Computed values

1. W3MoSe8 (P-6m2): HSE06 with spin-orbit coupling computed band gap 1.3 eV